{"formula": "(101)-oriented CaFe₄Al₈ surface", "sg": "I4/mmm, no. 139", "case": "top layer CaFe₂Al₂, then Al", "xc": "r²SCAN", "work function [eV]": 3.6}
{"formula": "(110)-oriented Sc₅Rh₂In₄ surface", "sg": "Pbam, no. 55", "case": "top layer In, then In and In", "xc": "r²SCAN", "work function [eV]": 4.3}
{"formula": "(110)-oriented Cu3Au-type ScPt₃ surface", "case": "top layer ScPt, then 2 Pt", "xc": "r²SCAN", "work function [eV]": 3.6}
{"formula": "(0001)-oriented Nb₂PtGa₃ surface", "sg": "P6₃/mmc, no. 194", "case": "top layer Nb, then Pt", "xc": "r²SCAN", "work function [eV]": 4.0}
{"formula": "(123)-oriented Fe₅Al₆ surface", "sg": "Immm, no. 71", "case": "top layer Fe₂Al₃, then Fe", "xc": "r²SCAN", "work function [eV]": 4.6}
{"formula": "(010)-oriented HgSnSe surface", "sg": "Cmme, no. 67", "case": "top layer Hg, then SnSe", "xc": "r2SCAN+rVV10", "work function [eV]": 4.2}
{"formula": "(111)-oriented rocksalt ThAs surface", "case": "top layer half a plane of As, then Th", "xc": "r2SCAN+rVV10", "work function [eV]": 4.6}
{"formula": "(110)-oriented Cu₇Ag surface", "sg": "Fm3̄m, no. 225", "case": "top layer Cu₃Ag, then 4 Cu", "xc": "r²SCAN", "work function [eV]": 4.4}
{"formula": "(001)-oriented LaPt surface", "sg": "Cmcm, no. 63", "case": "top layer LaPt, then LaPt", "xc": "r²SCAN", "work function [eV]": 3.0}
{"formula": "HoCu4In", "sg": "F-43m", "case": "(111) surface, ending in Ho over Cu", "xc": "r²SCAN", "work function [eV]": 3.0}
{"formula": "(100)-oriented orthorhombic TiNiSi surface", "sg": "Pnma, no. 62", "case": "top layer half a plane of Ti, then Ti", "xc": "r²SCAN", "work function [eV]": 3.2}
{"formula": "(101̄1)-oriented Y₂Co₃Ni surface", "sg": "R3̄m, no. 166", "case": "top layer Co, then Y", "xc": "r²SCAN", "work function [eV]": 3.2}